Computed values

r²SCAN run on amorphous Ga-Zn oxide (Ga:Zn = 5:1), Ga atom (bonded to 4 O; to 5 O without the defect; 3.77 Å from the defect) at an O vacancy (charge 0; the missing O was bonded to 3 Ga; nearest metals Ga at 1.5 Å, Ga at 1.8 Å, Ga at 2.4 Å, Zn at 3.2 Å and Ga at 3.5 Å) (remark: such values missed their lab check; a learned potential made the glass) finished: nuclear quadrupole coupling constant C_Q of ⁷¹Ga = 23.1 MHz, asymmetry η_Q of the quadrupole coupling tensor = 0.72
HSE06 on r2SCAN geometries run on Ga₂O₃ (amorphous), Ga atom (bonded to 5 O; 2.71 Å from the defect) at an O vacancy holding two H (charge +2; as one H on metal and a hydroxyl; the missing O was bonded to 3 Ga; nearest metals Ga at 1.9 Å, Ga at 2.3 Å, Ga at 2.5 Å, Ga at 2.7 Å and Ga at 2.9 Å) (remark: such values missed their lab check; a learned potential made the glass) finished: nuclear quadrupole coupling constant C_Q of ⁷¹Ga = 21.5 MHz